Nb2Cs5S4Cl9 in Immm, No. 71, H at an interstitial site (H(i)) by r²SCAN+rVV10 with HSE06 band edges => (0/1-) level relative to the valence band maximum 1.52 eV, (0/1-) level's depth below the conduction band minimum 1.16 eV
SrS2C2N2 in C2/c, No. 15, N on the S site (N(S)) by DFT-HSE06 => (1+/0) level relative to the valence band maximum 0.93 eV, (1+/0) level's depth below the conduction band minimum 4.08 eV, (0/1-) level relative to the valence band maximum 1.73 eV, (0/1-) level's depth below the conduction band minimum 3.27 eV
monoclinic HfO2 in P21/c, S on O's site next to Ti on Hf's site by DFT-HSE06 (remark: S_O–Ti_Hf(+6) may not be converged; the host may rearrange around S_O–Ti_Hf(+6)) => (6+/4+) level relative to the valence band maximum 0.80 eV, (6+/4+) level's depth below the conduction band minimum 4.89 eV
SnYF7 in P21/c, No. 14, F self-interstitial (F(i)) by DFT-HSE06 => (1+/0) level relative to the valence band maximum 1.16 eV, (1+/0) level's depth below the conduction band minimum 6.51 eV, (0/1-) level relative to the valence band maximum 1.98 eV, (0/1-) level's depth below the conduction band minimum 5.69 eV
CaO2 in C2/c, No. 15, O-site F (F(O)) by DFT-HSE06 => (1+/0) level relative to the valence band maximum 0.97 eV, (1+/0) level's depth below the conduction band minimum 4.20 eV, (0/1-) level relative to the valence band maximum 1.55 eV, (0/1-) level's depth below the conduction band minimum 3.62 eV
FeOCl-type TiNBr, N vacancy defect (Vac(N)) by DD-RSH-CAM (remark: further charges may be stable) => (3+/2+) level relative to the valence band maximum 1.41 eV, (3+/2+) level's depth below the conduction band minimum 0.77 eV, (2+/1+) level relative to the valence band maximum 1.55 eV, (2+/1+) level's depth below the conduction band minimum 0.64 eV, (1+/0) level relative to the valence band maximum 2.18 eV, (1+/0) level's depth below the conduction band minimum 0.01 eV
KC3O4N3 in C2/m, No. 12, N vacancy defect (Vac(N)), crystallographic position 8j, x/a = 0.11, y/b = 0.26, z/c = 0.79 by r²SCAN with HSE06 band edges => (0/1-) level relative to the valence band maximum 1.26 eV, (0/1-) level's depth below the conduction band minimum 0.35 eV
inverse spinel Ga2MgO4 in Imma, No. 74, Ga self-interstitial (Ga(i)) by DFT-HSE06 => (3+/1+) level relative to the valence band maximum 3.61 eV, (3+/1+) level's depth below the conduction band minimum 0.94 eV